Simulation summary

formula	symmetry	functional	real part of the dielectric function at 633 nm	imaginary part of the dielectric constant at a wavelength of 633 nm
Pd5Zn2Al	Pbam	r2SCAN	-11	17
Mg2RuIrP2	Ibam	r2SCAN	3.4	9.4